Compound  Space group  System  Theory  Remark  Result
neutral He atom interacting with a neutral F atom in vacuum  -  μ < 0 if F is δ−, lowest-energy electronic solution found  scalar-relativistic r2SCAN  -  dipole moment function μ(R) at R = 0.6 Å 2.83 D; dipole moment function μ(R) at R = 0.7 Å 2.31 D; dipole moment function μ(R) at R = 0.8 Å 1.05 D; dipole moment function μ(R) at R = 0.9 Å -0.18 D; dipole moment function μ(R) at R = 1 Å -0.69 D; dipole moment function μ(R) at R = 1.1 Å -0.80 D
amorphous HfO2 with 6.7 OH per nm²  -  Hf atom (bonded to 4 I, and to 2 O of the surface) of intact adsorbed HfI4, coverage 0.84 per nm²  r2SCAN ΔSCF on r2SCAN+rVV10 geometries  its lab check passed, but had no case like this; one small patch, and a learned potential made the glass; its calibration, in a metal, may not carry over; less sure for a transition metal in a compound  binding energy E$_{b}$ of the hafnium 4f7/2 level with respect to the vacuum level of the surface without adsorbates (calibrated to one measured line) 21.39 eV
As-site-doped InAs (F-43m) with 5.6×10²⁰ C atoms per cm³ (3.12% of that sublattice)  -  non-SOC calculation, ordered array of charge-neutral dopants, undoped r2SCAN+rVV10 cell parameters  TASK on r2SCAN geometries  not checked against measurements  VBM shift upon doping, with host-core alignment 0.032 eV; unfolded weight at the valence band edge E$_{v}$ 98 %; VBM weight on C 2.1 %; ΔE$_{CBM}$ (doped minus undoped, host cores aligned) -0.078 eV; CBM spectral weight 96 %; C-projected weight of the conduction-band edge 2.7 %
α-cristobalite SiO2(101) with 4.9 single silanols per nm²  -  reaction O-SiPh(OMe)2* + H → O-SiPh(OMe)* + MeOH (ligand's removal by a hydrogen atom; following O-H* + SiPh(OMe)3 → O-SiPh(OMe)2* + MeOH; the grafted Si is bonded to one O of the surface), 1.63 nm² cell  HSE06-D3(BJ)//r2SCAN+rVV10  not checked against measurements  E$_{rxn}$ (separated products vs. separated reactants) 1.00 eV
amorphous InGaZnO4 (cooled at 270 K/ps)  -  Ga atom (bonded to 5 O; 3.76 Å from the defect) at interstitial H (charge -1; as a hydroxyl; nearest metals Ga at 2.5 Å, In at 2.7 Å, Zn at 3.0 Å, In at 3.4 Å and In at 3.5 Å)  LAK on r2SCAN geometries  such values missed their lab check; a learned potential made the glass; it may ionize in a larger cell; metals trap two of the electrons, and in HSE06 such forms are almost never as stable as charge +1  ⁷¹Ga quadrupolar coupling constant C_Q -7.4 MHz
GeAsSe  Pnna, #52  B atom occupying a Se lattice site  DD-RSH-CAM  a charge may not be stable  transition level ε(−/3−) measured from the VBM 2.27 eV; transition level ε(−/3−) measured down from the CBM 0.21 eV
decomposition of adsorbed CuO(Me-amd) to adsorbed Cu(Me-amd) and adsorbed O on copper (111)  -  Me-amd: N,N'-dimethylacetamidinate  harmonic transition-state theory on r2SCAN+rVV10//rev-vdW-DF2  the same calculation in rev-vdW-DF2 missed its lab check on barriers  log₁₀ of the forward rate constant k$_{f}$ (s⁻¹) at 200 °C 3.8; log₁₀ of the forward rate constant k$_{f}$ (s⁻¹) at 300 °C 5.3; log₁₀ of the forward rate constant k$_{f}$ (s⁻¹) at 400 °C 6.4; lg(k$_{rev}$/s⁻¹) at 300 °C, site-normalised, unit coverages 10.7
CuAu-ordered Ga$_{0.5}$Al$_{0.5}$As  -  Cu atom occupying a Ga lattice site, alloy with ordered site occupancies  r2SCAN with HSE06 band edges  less sure for a partly filled d or f shell; this method missed its lab check  transition level ε(0/−) measured from the VBM 0.26 eV; transition level ε(0/−) measured down from the CBM 1.59 eV; transition level ε(−/2−) measured from the VBM 0.89 eV; transition level ε(−/2−) measured down from the CBM 0.96 eV
slab of Si(111) whose top-layer atoms are each capped with one H  -  etch step (*Si)SiF3 + HCl(g) → *SiH + SiClF3(g) (HCl breaking the last Si-Si back bond), simulation cell of 1.15 nm²  r2SCAN+rVV10  not checked against measurements  binding energy of the reactant to the surface (negative if bound) -0.19 eV; energy of reaction for infinitely separated reactants and products -0.68 eV; energy change on forming the adsorbed products from the separated reactants -0.86 eV; E$_{des}$ of the gaseous product 0.18 eV
Cl-covered RuAl(110) at a coverage of 16.0 Cl atoms/nm², starting from the clean surface  -  removal of one surface atom as RuCl4(g), surface area of 1.00 nm² per cell  rev-vdW-DF2//r2SCAN+rVV10  not checked against measurements; a rebuilt layer, which a real surface needn't reach; an upper bound; its electronic state is in doubt; r2SCAN+rVV10's magnetism here may be an artefact  ΔE$_{rem}$ (minimum over sites found, any ligands supplied by the surface) 4.67 eV
gaseous HfF2⁺  -  doublet, cation of: hafnium difluoride  ωB97X-D3(BJ)  -  centre-to-ligand Hf–F distance 1.833 Å; F–Hf–F valence angle 109 deg
wurtzite Al0.67Sc0.33N with Hf on 4.17% of the cation sites and C on 4.17% of the anion sites  -  stress-free, one quasi-random Al30Sc16Hf2C2N46 cell, single domain  LDA  the same calculation in r2SCAN+rVV10 missed its lab check  d33 43.4 pm/V; d31 -14.8 pm/V; d15 -1.9 pm/V; d33,f (clamped film, along c) 19.11 pm/V
step from cyclo[C(CHCH)CCHCHCH]* and O* (initial state) to cyclo[C(CCH)CCHCHCH]* and OH* (final state) on the Ir(211) facet  -  -  harmonic transition-state theory on optB88-vdW//rev-vdW-DF2  the same calculation in rev-vdW-DF2 missed its lab check on barriers  log10 of the forward rate constant in s⁻¹ at 200 °C, per site at unit coverages -5.7; log10 of the forward rate constant in s⁻¹ at 300 °C, per site at unit coverages -2.3; log10 of the forward rate constant in s⁻¹ at 400 °C, per site at unit coverages 0.2; lg(k$_{rev}$/s⁻¹) at 300 °C, site-normalised, unit coverages -2.4
wet-etch step in which aqueous HF breaks the Si-H bond of Si(OSiH$_{3}$)(SiH$_{3}$)$_{2}$-H (cluster model for native oxide on silicon)  -  3 extra explicit H2O, [etchant] = 1 M, associative pathway  LC-ωPBE-D3(BJ)/SMD//B3LYP-D4  this method missed its lab check  relative Gibbs energy of the pre-reactive complex (25 °C, separated reactants as zero) 31.8 kJ/mol; Gibbs free energy of the first transition state (Si-F bond formation and 2 H transfers) relative to the separated reactants at 25 °C 51.3 kJ/mol; Gibbs energy of the addition intermediate at 25 °C measured from the isolated reactants 43.1 kJ/mol; ΔG(separated reactants → TS2) for Si–H bond cleavage with transfer of H at 25 °C 74.8 kJ/mol; G(product complex) − G(separated reactants) at 25 °C -47.9 kJ/mol
RuSi  Pm$\bar{3}$m, #221  Si vacancy  r2SCAN  this method missed its lab check on diffusion in compounds  migration energy 1.94 eV; diffusion activation energy Q, E$_{f}$ + E$_{m}$, stoichiometric composition at 300 °C 2.40 eV
2×1 reconstruction of the clean Si(001) surface  -  reaction AsH2C(CH3)3(g) → AsHC(CH3)3* + H* (dissociative adsorption) at the two atoms of one dimer (bare Ge and bare Ge), A = 2.36 nm² per surface cell  r2SCAN+rVV10  not checked against measurements  binding energy before reaction (negative if bound) -1.42 eV; E(product) − E(separated reactants) -1.97 eV
InAs  F$\bar{4}$3m, #216  Ca_In at the (111) intrinsic stacking fault, charge q = -1, vs. the same site in the bulk on the polar fault's lower-energy side  HSE06 on r2SCAN geometries (VASP)  not checked against measurements; uncertain by about 0.005 eV from the potential step across the fault  relative energy of the site with local hexagonal stacking 0.4 Å from the fault midplane on the cation-face side -0.066 eV; site energy at 3.1 Å from the fault center toward the anion face (hexagonal stacking) -0.043 eV
a single Co adatom on one layer of pseudomorphic Mo on Ru(0001)  -  -  RPBE  the same calculation in r2SCAN+rVV10 missed its lab check on metal adatoms; functionals disagree on its spin; the added element's arrangement is assumed  adsorption energy relative to the free atom (negative = bound) -4.006 eV
Ge  Fd-3m  in tension along [221], other stresses relaxed  RPBE  the same calculation in r2SCAN missed its lab check  ideal tensile strength σ$_{ideal}$ at the first Cauchy stress maximum 11.0 GPa
SiMe2Cl2 adsorbed on bare C54-TiSi2(001)  -  non-dissociative adsorption, θ = 0.64 nm⁻²  rev-vdW-DF2  not checked against measurements; the thin slab distorts; the surface is metastable, as it has a lower form; at best metastable, as a reacted form is lower in r2SCAN+rVV10  adsorption energy (negative if bound) -0.86 eV
dissociation of adsorbed CH$_{3}$CH into CH$_{3}$C* and H* on Si-terminated t-WSi$_{2}$(112) (tetragonal)  -  -  harmonic transition-state theory on r2SCAN+rVV10//rev-vdW-DF2  the same calculation in rev-vdW-DF2 missed its lab check on barriers  lg(k$_{rev}$/s⁻¹) at 300 °C, site-normalised, unit coverages 2.6
gas-phase reaction RhCl(cod) → RhCl + cod  -  cod: 1,5-cyclooctadiene  ωB97M(2)//PBE0-D3(BJ)  not checked against measurements; spin-orbit coupling is treated only roughly  reaction enthalpy for bond cleavage at 298 K 366.5 kJ/mol
hexagonal 2H-MoS$_{2}$ (P63/mmc) with Mo sites 4.17% occupied by V (7.7×10²⁰ dopants/cm³)  -  bulk layered structure, periodically repeated neutral impurities, r2SCAN+rVV10 lattice of the pure host, spin-orbit coupling not included  LAK on r2SCAN+rVV10 geometries  not checked against measurements  relative band velocity at E$_{F}$ (doped/undoped, with the dopant-array band-folding correction) 0.95; retained spectral weight (unfolded band, Fermi surface) 87 %; projection of the band onto V atoms at the Fermi surface 9.6 %; projected weight of the undoped band on the atom to be replaced, at the Fermi surface 2.9 %
non-crystalline Si$_{3}$N$_{4}$ with 4.3 surface NH$_{2}$ and 4.3 surface NH per square nanometer  -  MoCl5 adsorbed on a full inhibitor layer of CF3C2H4SH (bound by CF3C2H4SH + NH2* → C3H4SF3* + NH3; 3.4 per nm²), A = 1.16 nm² per cell  transition-state theory on HSE06-D3(BJ)//r2SCAN+rVV10  not checked against measurements; one patch of a glass that a learned potential made; the slab has a lower form; with estimated vibrations  log10 of the rate coefficient for molecular desorption in s⁻¹ at 250 °C 12.2